| crystal | system | theory | remark | gain of s electrons in the atom's sphere (relative to the same atom without the defect) |
|---|---|---|---|---|
| a-InZnO (In:Zn = 2:1) | In atom (with a share of the trapped electrons; neighbours O at 2.11, 2.13, 2.13 and 2.23 Å; nearest metal In at 3.07 Å; 2.0 Å from the defect) at an O vacancy (charge 0; the missing O was bonded to 3 In; nearest metals In at 1.6 Å, In at 2.0 Å, In at 2.1 Å, Zn at 3.6 Å and Zn at 3.6 Å) | r2SCAN | a learned potential made the glass | 0.05 |
| a-InGaO (In:Ga = 2:1) | Ga atom (with a share of the trapped electrons; neighbours O at 1.86, 1.90, 2.04 and 2.17 Å; nearest metal In at 2.71 Å; 1.86 Å from the defect) at an O vacancy with one H 2.8 Å away (charge -1; as H on metal; the missing O was bonded to 2 In and 2 Ga; the metals nearest to the vacant site are In at 1.8 Å, Ga at 1.9 Å, In at 2.2 Å, Ga at 2.5 Å and Ga at 3.6 Å) | r2SCAN | a learned potential made the glass; metals trap two of the electrons, and in HSE06 such forms are almost never as stable as charge +1; includes a lasting rearrangement of the glass | 0.10 |
| amorphous mixed oxide of indium, gallium and zinc in the atomic proportions 1:3:2 | In atom (with a share of the trapped electrons; neighbours O at 2.17, 2.24, 2.31, 2.40 and 2.61 Å; nearest metal Zn at 2.62 Å; 2.95 Å from the defect) at interstitial H (charge -1; as a hydroxyl; nearest metals Zn at 2.4 Å, Ga at 2.4 Å, In at 2.7 Å, Zn at 2.8 Å and Zn at 2.8 Å) | r2SCAN | a learned potential made the glass; metals trap two of the electrons, and in HSE06 such forms are almost never as stable as charge +1 | 0.17 |
| a-InZnO (In:Zn = 1:1) | In atom (with a share of the trapped electrons; neighbours O at 2.12, 2.23, 2.36 and 2.39 Å; nearest metal Zn at 2.63 Å; 1.79 Å from the defect) at an O vacancy with one H 4.1 Å away (charge -1; as H on metal; the missing O was bonded to 2 In and 2 Zn; the metals nearest to the vacant site are Zn at 1.6 Å, In at 1.8 Å, In at 2.5 Å, In at 3.1 Å and Zn at 3.3 Å) | r2SCAN | a learned potential made the glass; metals trap two of the electrons, and in HSE06 such forms are almost never as stable as charge +1 | 0.17 |
| low-density amorphous InGaZnO₄ (5.24 g/cm³) | In atom (with a share of the trapped electrons; neighbours O at 2.10, 2.20, 2.25 and 2.63 Å; nearest metal In at 2.83 Å; 4.36 Å from the defect) at interstitial H (charge -1; as a hydroxyl; nearest metals Zn at 2.5 Å, Zn at 2.6 Å, In at 2.8 Å, Ga at 2.9 Å and Zn at 3.1 Å) | r2SCAN | a learned potential made the glass; the structure isn't a minimum in HSE06; metals trap two of the electrons, and in HSE06 such forms are almost never as stable as charge +1 | 0.20 |
| amorphous In₂O₃ | In atom (with a share of the trapped electrons; neighbours O at 2.14, 2.17, 2.24 and 2.24 Å; nearest metal In at 3.09 Å; 1.69 Å from the defect) at an O vacancy (charge 0; the missing O was bonded to 4 In; nearest metals In at 1.7 Å, In at 2.0 Å, In at 2.3 Å, In at 2.7 Å and In at 3.4 Å) | r2SCAN | a learned potential made the glass | 0.11 |
| amorphous mixed oxide of indium, gallium and zinc in the atomic proportions 1:3:6 | Zn atom (with a share of the trapped electrons; neighbours O at 1.99, 2.05 and 2.05 Å; nearest metal Zn at 2.51 Å; 4.37 Å from the defect) at interstitial H (charge -1; as a hydroxyl; nearest metals Zn at 2.5 Å, Ga at 2.5 Å, Zn at 2.5 Å, Ga at 2.7 Å and Zn at 3.0 Å) | r2SCAN | a learned potential made the glass; metals trap two of the electrons, and in HSE06 such forms are almost never as stable as charge +1; includes a lasting rearrangement of the glass | 0.06 |
| amorphous mixed oxide of indium, gallium and zinc in the atomic proportions 1:2:1 | In atom (with a share of the trapped electrons; neighbours O at 2.12, 2.15, 2.18 and 2.44 Å; nearest metal In at 2.84 Å; 4.49 Å from the defect) at interstitial H (charge -1; as a hydroxyl; nearest metals Ga at 2.3 Å, Ga at 2.3 Å, Zn at 2.8 Å, Zn at 3.0 Å and In at 3.0 Å) | r2SCAN | a learned potential made the glass; metals trap two of the electrons, and in HSE06 such forms are almost never as stable as charge +1; includes a lasting rearrangement of the glass | 0.09 |
| amorphous mixed oxide of indium, gallium and zinc in the atomic proportions 1:4:1 | Zn atom (with a share of the trapped electrons; neighbours O at 1.90, 1.96 and 2.10 Å; nearest metal In at 2.61 Å; 3.37 Å from the defect) at interstitial H (charge -1; as a hydroxyl; nearest metals Ga at 2.2 Å, Ga at 2.7 Å, Ga at 2.7 Å, Ga at 2.8 Å and In at 3.0 Å) | r2SCAN | a learned potential made the glass; metals trap two of the electrons, and in HSE06 such forms are almost never as stable as charge +1; includes a lasting rearrangement of the glass | 0.08 |